We ran r2SCAN+rVV10 shifted to the HSE06 gap on C6H10 (space group P-1) and found that its principal refractive index at 589 nm (axis nearly normal to the ab plane) is 1.60, its refractive index for 589 nm light polarised at an angle of 49° to the b-axis is 1.64 and its index of refraction at 589 nm along a principal axis tilted 20° from a is 1.79.

We ran r2SCAN+rVV10 shifted to the HSE06 gap on Rb2BeSiSe4 (space group Fddd) and found that its n (E ∥ a, λ = 589 nm) is 2.21, its index of refraction for b-polarized light (589 nm) is 2.09 and its refractive index along the c axis at 589 nm is 2.08.

We ran r2SCAN shifted to the HSE06 gap on Li3 N3 Sr1 Tc1 (space group R-3) and found that its ordinary index n_o at 589 nm (E ⊥ c) is 3.02 and its refractive index along the c axis at 589 nm is 3.23.

We ran r2SCAN+rVV10 shifted to the HSE06 gap on Cl6 Li2 Re1 (space group R-3) and found that its ordinary index n_o at 589 nm (E ⊥ c) is 1.99 and its refractive index along the c axis at 589 nm is 1.96.

When As2 O1 Sr3 (space group Pbam) is calculated with r2SCAN+rVV10 shifted to the HSE06 gap, the n (E ∥ a, λ = 589 nm) is 3.08, the index of refraction for b-polarized light (589 nm) is 3.06 and the refractive index along the c axis at 589 nm is 2.76.

When FrVBr3 (space group P63/mmc) is calculated with r2SCAN+U+rVV10 shifted to the HSE06 gap, the ordinary index n_o at 589 nm (E ⊥ c) is 1.87 and the refractive index along the c axis at 589 nm is 1.92.

When C12H15ClN4O3 (space group P-1) is calculated with r2SCAN+rVV10 shifted to the HSE06 gap, the index of refraction at 589 nm along a principal axis tilted 7° from a is 1.57, the refractive index for 589 nm light polarised at an angle of 28° to the b-axis is 1.94 and the refractive index at 23° from [001] at a wavelength of 589 nm is 2.69.

When Br6 Ca2 Sr1 (space group C2/m) is calculated with r2SCAN+rVV10 shifted to the HSE06 gap, the refractive index at 40° from [001] at a wavelength of 589 nm is 1.77, the index of refraction for b-polarized light (589 nm) is 1.80 and the index of refraction at 589 nm along a principal axis tilted 45° from a is 1.80.

When BaTi6O11 (space group Cmc21) is calculated with r2SCAN+U shifted to the HSE06 gap, the n (E ∥ a, λ = 589 nm) is 2.94, the index of refraction for b-polarized light (589 nm) is 2.36 and the refractive index along the c axis at 589 nm is 2.66.

When BaV2O6 (barium metavanadate) (space group C2/m) is calculated with r2SCAN shifted to the HSE06 gap, the principal refractive index at 589 nm (axis nearly normal to the ab plane) is 2.21, the index of refraction for b-polarized light (589 nm) is 2.22 and the index of refraction at 589 nm along a principal axis tilted 5° from a is 2.35.

When Na2TaNbN4 (space group P2/m) is calculated with r2SCAN shifted to the HSE06 gap, the refractive index at 589 nm normal to the ab plane is 2.55, the index of refraction for b-polarized light (589 nm) is 3.59 and the n (E ∥ a, λ = 589 nm) is 3.60.

When In1 O8 V2 Y1 (space group I-4m2) is calculated with r2SCAN shifted to the HSE06 gap, the ordinary index n_o at 589 nm (E ⊥ c) is 2.08 and the refractive index along the c axis at 589 nm is 2.26.

We ran r2SCAN+rVV10 shifted to the HSE06 gap on Rb2Mg2InBr7 (space group I4/mmm) and found that its ordinary index n_o at 589 nm (E ⊥ c) is 1.91 and its refractive index along the c axis at 589 nm is 1.90.

We ran r2SCAN shifted to the HSE06 gap on C1 F1 K3 O3 (space group R-3c) and found that its ordinary index n_o at 589 nm (E ⊥ c) is 1.54 and its refractive index along the c axis at 589 nm is 1.45.

We ran r2SCAN+rVV10 shifted to the HSE06 gap on Ca2LaPaBi4 (space group P2/m) and found that its principal refractive index at 589 nm (axis nearly normal to the ab plane) is 3.25, its index of refraction for b-polarized light (589 nm) is 3.51 and its index of refraction at 589 nm along a principal axis tilted 4° from a is 3.29.

When K2 O12 P4 Sr1 (space group I-4) is calculated with r2SCAN shifted to the HSE06 gap, the ordinary index n_o at 589 nm (E ⊥ c) is 1.55 and the refractive index along the c axis at 589 nm is 1.56.

When Br6 Ga2 Sc1 Tl1 (space group R3) is calculated with r2SCAN+rVV10 shifted to the HSE06 gap, the ordinary index n_o at 589 nm (E ⊥ c) is 2.27 and the refractive index along the c axis at 589 nm is 2.20.

We ran r2SCAN+rVV10 shifted to the HSE06 gap on C8H10BaN2O7 (space group C2/c) and found that its refractive index at 35° from [001] at a wavelength of 589 nm is 1.61, its index of refraction at 589 nm along a principal axis tilted 30° from a is 1.66 and its index of refraction for b-polarized light (589 nm) is 1.77.

When Bi4GeS7 (space group P-3m1) is calculated with r2SCAN+rVV10 shifted to the HSE06 gap, the ordinary index n_o at 589 nm (E ⊥ c) is 5.05 and the refractive index along the c axis at 589 nm is 4.37.

We ran r2SCAN shifted to the HSE06 gap on B1 F3 O1 Sr1 (space group P2_1/c) and found that its index of refraction for b-polarized light (589 nm) is 1.51, its index of refraction at 589 nm along a principal axis tilted 3° from a is 1.52 and its principal refractive index at 589 nm (axis nearly normal to the ab plane) is 1.52.

When Ba3SbAs (space group P21/c) is calculated with r2SCAN+rVV10 shifted to the HSE06 gap, the refractive index at 12° from [001] at a wavelength of 589 nm is 3.47, the index of refraction for b-polarized light (589 nm) is 3.47 and the index of refraction at 589 nm along a principal axis tilted 21° from a is 3.68.

We ran r2SCAN shifted to the HSE06 gap on Li2 S6 Sn3 Zr1 (space group C2/m) and found that its index of refraction for b-polarized light (589 nm) is 3.53, its index of refraction at 589 nm along a principal axis tilted 12° from a is 3.65 and its refractive index at 28° from [001] at a wavelength of 589 nm is 4.65.

When BaSrV4N8 (space group P-31m) is calculated with r2SCAN shifted to the HSE06 gap, the ordinary index n_o at 589 nm (E ⊥ c) is 3.27 and the refractive index along the c axis at 589 nm is 3.29.

When O2 Ra1 Tl2 (space group R-3m) is calculated with r2SCAN+rVV10 shifted to the HSE06 gap, the ordinary index n_o at 589 nm (E ⊥ c) is 2.83 and the refractive index along the c axis at 589 nm is 3.02.